amorphous In-Ga-O with In:Ga = 1:5, O atom (bonded to 1 In and 2 Ga; 2.98 Å from the defect) at an O vacancy (charge +2; the missing O was bonded to 1 In and 2 Ga; nearest metals Ga at 2.5 Å, In at 2.7 Å, In at 3.4 Å, Ga at 3.6 Å and Ga at 3.7 Å)
functional: DFT-r2SCAN
remark: such values missed their lab check; a learned potential made the glass; includes a lasting rearrangement of the glass
¹⁷O quadrupole coupling constant (C_Q): 4.88 MHz
EFG asymmetry parameter η: 0.34

Si(111), with one OH on each top Si atom, ordered monolayer of the aminosilane C12H29NSi (O-H* + R-SiMe2(NMe2) → O-SiMe2R* + HNMe2, R = octyl), 1-molecule cell, 2.61 molecules/nm²
functional: rev-vdW-DF2
remark: this kind of calculation missed its lab check; such changes were mostly too negative
Φ_coated − Φ_uncoated (step in E_vac at zero band bending): -0.20 eV

amorphous Ga-Zn oxide (Ga:Zn = 1:2), O atom (bonded to 1 Ga and 3 Zn; 3.79 Å from the defect) at an O vacancy (charge +2; the missing O was bonded to 1 Ga and 3 Zn; nearest metals Zn at 2.1 Å, Zn at 2.3 Å, Zn at 2.5 Å, Ga at 3.1 Å and Zn at 3.3 Å)
functional: DFT-r2SCAN
remark: not checked against measurements; a learned potential made the glass; includes a lasting rearrangement of the glass; without the cell's charged background, about 0.2 eV higher per unit of positive charge; with the core hole its sign may differ
initial-state oxygen 1s core-electron binding energy minus its mean value in the film without defects: 0.49 eV
ΔEB(O 1s, initial state) with respect to the same site in the defect-free cell: 0.21 eV

P63mc GaN containing 2.7×10²¹ cm⁻³ of Y_Ga substitutional defects (6.25% of Ga sites), periodically doped with neutral impurities, r2SCAN cell parameters from before doping, excluding SOC
functional: LAK on r²SCAN geometries
remark: not checked against measurements
number of free carriers per dopant atom in the host bands: 0.00

atomic F on Si-terminated NbSi2(10-12) with 16.3 F per nm² preadsorbed, 1.53 nm² surface supercell
functional: optB88-vdW//rev-vdW-DF2
remark: the same calculation in rev-vdW-DF2 missed its lab check on clean surfaces; the surface itself rearranges; the layer rearranges into a higher form than its reference, and a lower one may exist; the layer has a lower arrangement that the search missed; may include a further rebuilding of the surface
ΔE_ads (negative for stable adsorption): -4.95 eV
ΔE_ads relative to the clean surface (positive = weaker adsorption): 0.18 eV

α-cristobalite SiO2(101) with 4.9 single silanols per nm², band of the Si-O stretch of OH bonded to Hf and Si (one mode per cell) at the reacting site after the step Hf-O-H* + Zr(NMe2)4 → Hf-O-Zr(NMe2)3* + HNMe2 (earlier: HfCl4 binds at O-H and loses Cl as HCl, then H2O replaces the grafted group's Cl with OH, releasing HCl (three times)), 1.6 nm² cell
functional: r²SCAN+rVV10
remark: such values missed their lab check in r2SCAN+rVV10; the product may have lower forms
harmonic vibrational wavenumber ν̃: 862 1/cm
harmonic vibrational frequency upon H-to-D isotopic substitution: 872 1/cm

perovskite-type SrZrO3 co-doped on the Zr sublattice with 1 In and 1 Nb per 8 formula units, lowest-energy configuration located, stress-free, space-group symmetry P-1, apc ≤ bpc ≤ cpc, clamped single domain at 0 K
functional: DFT-PBEsol
remark: not checked against measurements
dielectric constant along a between fields of ±1 MV/cm: 48.4
ΔPa at E = 1 MV/cm: 4.20 μC/cm2
capacitive energy density at an a-axis electric field of 1 MV/cm: 2.08 J/cm³

amorphous HfO2 surface with OH at an areal density of 6.7 nm⁻², O atom (bonded to C; one of 2 alike) of intact adsorbed Co(CO)3(NO), adsorbate coverage of 0.84 per nm²
functional: HSE06 ΔSCF on r²SCAN+rVV10 geometries
remark: its lab check passed, but had no case like this; one small patch, and a learned potential made the glass; less sure, as electrons probably drifted into a level that the hole pulls down
O 1s binding energy (referenced to the vacuum level of the adsorbate-free surface, calibrated to one measured line): 539.26 eV
O 1s chemical shift referenced to the substrate's own O 1s line: 4.91 eV

the reaction Rh(EtCp)(chd)* → Rh(EtCp)* + chd* on Rh(111) precovered with 1.3 (EtCp) per nm², 1.57 nm² cell, chd: 1,3-cyclohexadiene
functional: RPBE//rev-vdW-DF2
remark: a lower path may have been missed; only an estimate, as no saddle converged; the reactant is unbound in this method, so this means little
activation energy (Ea) relative to the adsorbed reactant state: 3.62 eV

dissociation of adsorbed SiBr3CH3 into adsorbed SiBr3 and CH3 on Si-terminated ZrSi2(021) (lattice parameters c < a < b)
functional: rev-vdW-DF2
remark: not checked against measurements
ΔEr (each adsorbed species calculated separately): -1.18 eV

Si–Si oxidation by HO2⁻(aq) in silicon modeled as the SiF3-SiH(SiH3)2 cluster, 3 more waters included explicitly, 1 mol dm⁻³ etchant, oxidation proceeds stepwise
functional: ωB97M-V/SMD//B3LYP-D4
remark: this method missed its lab check; the change with temperature is unreliable; another path, with a much lower barrier, may be taken instead
Δ‡G at 80 °C (greatest increase from the reactants or any preceding local minimum): 44.1 kJ mol⁻¹
lg(k/s⁻¹) per bond from Eyring theory at 80 °C and c(etchant) = 1 mol/L: 6.3

NbC in Fm-3m, palladium diffusing by the vacancy mechanism, replacing niobium, with a niobium-site vacancy as its partner
functional: optB86b-vdW on r²SCAN geometries
remark: not checked against measurements
solute–vacancy binding enthalpy at 0 K (positive when the pair is bound): 0.10 eV

monolayer SnGeSSe adopting the SnS structure, with Ge and Se located above Sn and S, after relaxation of an initially polar structure
functional: DFT-PBEsol
remark: not checked against measurements
VBM relative to the vacuum level above: -4.622 eV
CBM vs. vacuum (top surface): -3.633 eV

amorphous In-Ga-Zn-O (In:Ga:Zn = 2:1:3), O atom (bonded to 2 In and 1 Ga; 3.82 Å from the defect) at interstitial H (charge +1; as a hydroxyl; nearest metals Zn at 2.4 Å, In at 2.7 Å, In at 2.7 Å, Zn at 2.9 Å and Zn at 3.0 Å)
functional: DFT-r2SCAN
remark: such values missed their lab check; a learned potential made the glass
¹⁷O quadrupole coupling constant (C_Q): 4.81 MHz
EFG asymmetry parameter η: 0.18

Si40O40N18C10H14 model of amorphous SiOCN with 11 at.% hydrogen, reaction Si-N + CH3OH → Si-OCH3 + H-N of one molecule with one Si-N bond, at one 1.75 Å Si–N bond selected for a low-energy product, attacked Si coordinated by 2 O and 2 N, leaving N by 3 Si at 125° and 126° to that bond
functional: r²SCAN on r²SCAN+rVV10 geometries
remark: barely checked against measurements; the glass is a bond-switching model; probably about 0.2 eV too low, to judge by coupled cluster on molecules
saddle-point energy (isolated molecule + pristine glass taken as zero): 1.19 eV
barrier to reaction from the molecule's energetically most favourable state beside the bond: 1.63 eV

Si0.5Ge0.5(100)-(2×1), with one H on each dimer atom, reaction Si-H* + Si2Cl6 → Si-Si(SiCl3)Cl2* + HCl (ligand exchange on a hydrogen-ended surface; SiCl3 = trichlorosilyl), 1.22 nm² cell
functional: transition-state theory on rev-vdW-DF2//r²SCAN+rVV10
remark: not checked against measurements; one random arrangement of the alloy
log k (base 10, s⁻¹) referenced to the adsorbed state, T = 300 °C: -1.3
log k (base 10, s⁻¹) referenced to the adsorbed state, T = 400 °C: 0.9

single Pd adatom at a densely packed step edge of Pt(100)
functional: transition-state theory on RPBE with r²SCAN+rVV10's prefactor
remark: the same calculation in r2SCAN+rVV10 missed its lab check on barriers; the prefactor is assumed, and may be tenfold off
interlayer mass-transport rate per path, exchange mechanism, downward, at 25 °C: 3.7e-07 s⁻¹
interlayer mass-transport rate per path, exchange mechanism, downward, at 100 °C: 0.0023 s⁻¹
interlayer mass-transport rate per path, exchange mechanism, downward, at 250 °C: 47 s⁻¹
interlayer mass-transport rate per path, exchange mechanism, downward, at 400 °C: 12000 s⁻¹

amorphous HfO2 on amorphous InGaZnO4, O atom (bonded to 1 O at 1.46 Å and 2 Hf at 2.25 to 2.29 Å; bonded to the added O; 1.9 Å into the amorphous HfO2 from the interface) at interstitial O (charge 0; 0.5 Å into the amorphous HfO2 from the interface) in a stack
functional: DFT-HSE06
remark: one small model of the interface
ground-state intrinsic atomic orbital (IAO) charge on the oxygen atom: -0.43 e

TaB2 in P6/mmm, beryllium diffusing by the vacancy mechanism, replacing tantalum, with a tantalum-site vacancy as its partner
functional: PBEsol on r²SCAN geometries
remark: the same calculation in r2SCAN missed its lab check
activation energy of diffusion at a fixed vacancy concentration: 5.12 eV

initially pristine α-Al2O3(1-102) after substitution of 2 Cl for each of 1.6 O atoms per nm², surface unit cell of 1.22 nm²
functional: r²SCAN+rVV10
remark: a rebuilt layer, which a real surface needn't reach; from a provisional projection
back-bond strength as mean ICOHP before modification, Al–O bonds that stay intact at surface Al bonding to 1 added Cl: -4.99 eV
final-state average ICOHP of the unbroken back bonds to O of surface Al atoms having 1 added Cl neighbors: -4.86 eV

Cl replacing Cu at the Σ5 [001](310) symmetrical tilt boundary of fcc Cu, coverage of 1 Cl per 0.20 nm² of grain boundary, strained in tension perpendicular to the boundary at 0 K without Poisson contraction, 40-site bicrystal supercell with a smallest lateral dimension of 3.6 Å and boundaries separated by 12 Å
functional: DFT-r2SCAN
remark: not checked against measurements; the boundary with Cl rearranged before its highest stress
relative change in theoretical tensile strength from the clean GB: -50.0 %

the reaction SiH2Cl2* → SiHCl2* + H* on Si-terminated IrSi(011) (axes b < a < c) precovered with 7.6 Si per nm², 1.57 nm² cell
functional: rev-vdW-DF2
TS Si···H distance (bond cleavage): 1.62 Å
rigid-slab imaginary frequency at the first-order saddle point, given as a positive number: 23 1/cm
net adsorbate charge at the transition state from Bader analysis: -0.29 e
change in forward activation energy on including zero-point energy: -0.06 eV

WC in P-6m2, lanthanum diffusing by the vacancy mechanism, replacing tungsten, with a tungsten-site vacancy as its partner
functional: PBEsol on r²SCAN geometries
remark: the same calculation in r2SCAN missed its lab check; may not be converged with the cell's size
activation energy of diffusion at a fixed vacancy concentration: 2.74 eV

gaseous Zr(OMe)2, name: dimethoxozirconium
functional: binary-encounter-Bethe (BEB) theory on G0W0 levels//ωB97X-D3(BJ)
remark: not checked against measurements; a ground state's spin is unsure; spin-contaminated
total ionization cross section at an incident electron energy of 8 eV: 1.15 Å²
total ionization cross section at an incident electron energy of 10 eV: 2.14 Å²
total ionization cross section at an incident electron energy of 12 eV: 3.21 Å²
total ionization cross section at an incident electron energy of 15 eV: 4.94 Å²
total ionization cross section at an incident electron energy of 20 eV: 8.07 Å²
total ionization cross section at an incident electron energy of 30 eV: 12.2 Å²